Within r2SCAN+rVV10, C22H32CdN12O10 [P-1] is found to have a field gradient Vzz (Cd) of 3.30 ×10²¹ V/m² and a field gradient's asymmetry (Cd) of 0.75.

LaSc4Al5 intermetallic [P4/mmm] was studied in DFT-r2SCAN, where its field gradient Vzz (La) equals -10.5 ×10²¹ V/m², its field gradient's asymmetry (La) equals 0.00, its quadrupole coupling size (La) equals 52.1 MHz and its highest NQR line (La) equals 11.2 MHz.

MgAu12Al6 [R-3] was studied in DFT-r2SCAN, where its field gradient Vzz (Mg) equals 2.13 ×10²¹ V/m², its field gradient's asymmetry (Mg) equals 0.00, its quadrupole coupling size (Mg) equals 10.3 MHz, its highest NQR line (Mg) equals 3.08 MHz, its field gradient Vzz (Al) equals 2.42 ×10²¹ V/m² and its field gradient's asymmetry (Al) equals 0.99.

CoNi2IrAl4 [R-3m] was studied in DFT-r2SCAN, where its field gradient Vzz (Co) equals -0.32 ×10²¹ V/m², its field gradient's asymmetry (Co) equals 0.00, its quadrupole coupling size (Co) equals 3.21 MHz, its highest NQR line (Co) equals 0.687 MHz, its field gradient Vzz (Ni) equals -0.31 ×10²¹ V/m² and its field gradient's asymmetry (Ni) equals 0.00.

Within DFT-r2SCAN, Hf2CuZn3 [Fmmm] is found to have a field gradient Vzz (Cu) of 5.03 ×10²¹ V/m², a field gradient's asymmetry (Cu) of 0.05, a quadrupole coupling size (Cu) of 26.8 MHz and a highest NQR line (Cu) of 13.4 MHz.

Within DFT-r2SCAN, the yttrium nickel arsenide Y5Ni2As [I4/mcm] is found to have a field gradient Vzz (Ni) of -3.25 ×10²¹ V/m², a field gradient's asymmetry (Ni) of 0.95, a quadrupole coupling size (Ni) of 12.7 MHz, a highest NQR line (Ni) of 7.26 MHz, a field gradient Vzz (As) of 0.60 ×10²¹ V/m² and a field gradient's asymmetry (As) of 0.00.

Within DFT-r2SCAN, the zirconium copper phosphide ZrCu2P2 [P-3m1] is found to have a field gradient Vzz (Zr) of -1.19 ×10²¹ V/m², a field gradient's asymmetry (Zr) of 0.00, a quadrupole coupling size (Zr) of 5.05 MHz, a highest NQR line (Zr) of 1.51 MHz, a field gradient Vzz (Cu) of 0.92 ×10²¹ V/m² and a field gradient's asymmetry (Cu) of 0.00.

the yttrium gold tin sulfide YAuSnS3 [Pnma] was studied in DFT-r2SCAN, where its field gradient Vzz (Y) equals 5.73 ×10²¹ V/m², its field gradient's asymmetry (Y) equals 0.16, its field gradient Vzz (Sn) equals 12.7 ×10²¹ V/m² and its field gradient's asymmetry (Sn) equals 0.53.

Within r2SCAN+rVV10, the thallium lutetium telluride TlLuTe2 [R-3m] is found to have a field gradient Vzz (Te) of 3.44 ×10²¹ V/m² and a field gradient's asymmetry (Te) of 0.00.

Sr2Au4AlSn3 intermetallic [P-4m2] was studied in DFT-r2SCAN, where its field gradient Vzz (Sr) equals 1.70 ×10²¹ V/m², its field gradient's asymmetry (Sr) equals 0.64, its quadrupole coupling size (Sr) equals 12.5 MHz, its highest NQR line (Sr) equals 2.02 MHz, its field gradient Vzz (Al) equals -1.33 ×10²¹ V/m² and its field gradient's asymmetry (Al) equals 0.00.

the barium copper iridium oxide Ba2Cu2IrO6 [C2/m] was studied in r2SCAN+U, where its field gradient Vzz (Ba) equals -3.19 ×10²¹ V/m², its field gradient's asymmetry (Ba) equals 0.33, its quadrupole coupling size (Ba) equals 18.2 MHz, its highest NQR line (Ba) equals 9.28 MHz, its field gradient Vzz (Cu) equals 13.2 ×10²¹ V/m² and its field gradient's asymmetry (Cu) equals 0.09.

LuPb3 intermetallic [Pm-3m] was studied in DFT-r2SCAN, where its field gradient Vzz (Lu) equals 0.00 ×10²¹ V/m², its field gradient Vzz (Pb) equals 34.3 ×10²¹ V/m² and its field gradient's asymmetry (Pb) equals 0.00.

Within DFT-r2SCAN, the lanthanum scandium oxide LaSc2O4 [Fd-3m] is found to have a field gradient Vzz (La) of 0.00 ×10²¹ V/m², a field gradient Vzz (Sc) of -2.86 ×10²¹ V/m², a field gradient's asymmetry (Sc) of 0.00, a quadrupole coupling size (Sc) of 15.2 MHz, a highest NQR line (Sc) of 3.26 MHz and a field gradient Vzz (O) of -2.41 ×10²¹ V/m².

Ta3V8W intermetallic [P3m1] was studied in DFT-r2SCAN, where its field gradient Vzz (W) equals 1.22 ×10²¹ V/m² and its field gradient's asymmetry (W) equals 0.00.

CaSiO3 [Imma] was studied in DFT-r2SCAN, where its field gradient Vzz (Ca) equals -0.50 ×10²¹ V/m², its field gradient's asymmetry (Ca) equals 0.40, its quadrupole coupling size (Ca) equals 0.489 MHz, its highest NQR line (Ca) equals 0.103 MHz, its field gradient Vzz (Si) equals -0.125 ×10²¹ V/m² and its field gradient's asymmetry (Si) equals 0.39.

V12Si3As [Pmmm] was studied in DFT-r2SCAN, where its field gradient Vzz (As) equals 0.67 ×10²¹ V/m², its field gradient's asymmetry (As) equals 0.17, its quadrupole coupling size (As) equals 5.03 MHz and its highest NQR line (As) equals 2.53 MHz.

Within DFT-r2SCAN, the vanadium phosphide V2P [Pnma] is found to have a field gradient Vzz (P) of 2.83 ×10²¹ V/m² and a field gradient's asymmetry (P) of 0.26.

Within r2SCAN+rVV10, the strontium cadmium bismuth iodide SrCdBiI [R-3m] is found to have a field gradient Vzz (Sr) of 0.79 ×10²¹ V/m², a field gradient's asymmetry (Sr) of 0.00, a quadrupole coupling size (Sr) of 5.84 MHz, a highest NQR line (Sr) of 0.973 MHz, a field gradient Vzz (Cd) of 0.035 ×10²¹ V/m² and a field gradient's asymmetry (Cd) of 0.00.

Within DFT-r2SCAN, BaZnInSn2 intermetallic [I-4m2] is found to have a field gradient Vzz (Ba) of 1.49 ×10²¹ V/m², a field gradient's asymmetry (Ba) of 0.00, a quadrupole coupling size (Ba) of 8.48 MHz, a highest NQR line (Ba) of 4.24 MHz, a field gradient Vzz (Zn) of -0.91 ×10²¹ V/m² and a field gradient's asymmetry (Zn) of 0.00.

Within DFT-r2SCAN, the strontium magnesium rhenium nitride SrMg2ReN4 [Pmn2_1] is found to have a field gradient Vzz (Sr) of -5.22 ×10²¹ V/m², a field gradient's asymmetry (Sr) of 0.87, a quadrupole coupling size (Sr) of 38.5 MHz, a highest NQR line (Sr) of 6.01 MHz, a field gradient Vzz (Mg) of 0.98 ×10²¹ V/m² and a field gradient's asymmetry (Mg) of 0.13.

TaV5Ir2 intermetallic [P-4m2] was studied in DFT-r2SCAN, where its field gradient Vzz (Ta) equals 21.5 ×10²¹ V/m², its field gradient's asymmetry (Ta) equals 0.00, its quadrupole coupling size (Ta) equals 1650 MHz and its highest NQR line (Ta) equals 354 MHz.

YZrNi8B2 [P6/mmm] was studied in DFT-r2SCAN, where its field gradient Vzz (Y) equals 5.67 ×10²¹ V/m², its field gradient's asymmetry (Y) equals 0.00, its field gradient Vzz (Zr) equals 5.37 ×10²¹ V/m², its field gradient's asymmetry (Zr) equals 0.00, its quadrupole coupling size (Zr) equals 22.9 MHz and its highest NQR line (Zr) equals 6.86 MHz.

RbBaTaSe4 [P21/m] was studied in r2SCAN+rVV10, where its field gradient Vzz (Rb) equals 0.94 ×10²¹ V/m², its field gradient's asymmetry (Rb) equals 0.38, its quadrupole coupling size (Rb) equals 3.04 MHz, its highest NQR line (Rb) equals 1.56 MHz, its field gradient Vzz (Ba) equals -5.59 ×10²¹ V/m² and its field gradient's asymmetry (Ba) equals 0.92.

Within DFT-r2SCAN, Nb2FePdSn2 intermetallic [I-42d] is found to have a field gradient Vzz (Nb) of -2.65 ×10²¹ V/m², a field gradient's asymmetry (Nb) of 0.66, a quadrupole coupling size (Nb) of 20.5 MHz, a highest NQR line (Nb) of 3.30 MHz, a field gradient Vzz (Fe) of 0.85 ×10²¹ V/m² and a field gradient's asymmetry (Fe) of 0.00.

Cs2TaI4Cl2 [C2/m] was studied in r2SCAN+rVV10, where its field gradient Vzz (Cs) equals -2.06 ×10²¹ V/m², its field gradient's asymmetry (Cs) equals 0.12, its quadrupole coupling size (Cs) equals 0.171 MHz, its highest NQR line (Cs) equals 0.037 MHz, its field gradient Vzz (Ta) equals -5.62 ×10²¹ V/m² and its field gradient's asymmetry (Ta) equals 0.15.

Within DFT-r2SCAN, YSc2MgAu4 intermetallic [R-3m] is found to have a field gradient Vzz (Y) of -4.97 ×10²¹ V/m², a field gradient's asymmetry (Y) of 0.00, a field gradient Vzz (Sc) of 2.94 ×10²¹ V/m², a field gradient's asymmetry (Sc) of 0.00, a quadrupole coupling size (Sc) of 15.6 MHz and a highest NQR line (Sc) of 3.35 MHz.

Within DFT-r2SCAN, SrBr2·H2O [Pnma] is found to have a field gradient Vzz (Sr) of -3.82 ×10²¹ V/m², a field gradient's asymmetry (Sr) of 0.27, a quadrupole coupling size (Sr) of 28.2 MHz, a highest NQR line (Sr) of 4.67 MHz, a field gradient Vzz (O) of -13.8 ×10²¹ V/m² and a field gradient's asymmetry (O) of 0.81.

Rh4SiSb3 [Pm] was studied in DFT-r2SCAN, where its field gradient Vzz (Si) equals 4.61 ×10²¹ V/m² and its field gradient's asymmetry (Si) equals 0.48.

HfNi4Al3 intermetallic [R-3m] was studied in DFT-r2SCAN, where its field gradient Vzz (Hf) equals -6.66 ×10²¹ V/m², its field gradient's asymmetry (Hf) equals 0.00, its quadrupole coupling size (Hf) equals 543 MHz and its highest NQR line (Hf) equals 116 MHz.

Within DFT-r2SCAN, Nb10Ge6C [P-31m] is found to have a field gradient Vzz (Ge) of 9.42 ×10²¹ V/m², a field gradient's asymmetry (Ge) of 0.87, a quadrupole coupling size (Ge) of 44.7 MHz, a highest NQR line (Ge) of 6.96 MHz, a field gradient Vzz (C) of -0.31 ×10²¹ V/m² and a field gradient's asymmetry (C) of 0.00.

the hafnium manganese arsenide HfMnAs [Pnma] was studied in DFT-r2SCAN, where its field gradient Vzz (Hf) equals -4.85 ×10²¹ V/m², its field gradient's asymmetry (Hf) equals 0.25, its quadrupole coupling size (Hf) equals 395 MHz, its highest NQR line (Hf) equals 84.1 MHz, its field gradient Vzz (Mn) equals 2.25 ×10²¹ V/m² and its field gradient's asymmetry (Mn) equals 0.67.

Within DFT-r2SCAN, NiRu3Al4 intermetallic [Pmmm] is found to have a field gradient Vzz (Ni) of 1.74 ×10²¹ V/m², a field gradient's asymmetry (Ni) of 0.76, a quadrupole coupling size (Ni) of 6.81 MHz and a highest NQR line (Ni) of 3.71 MHz.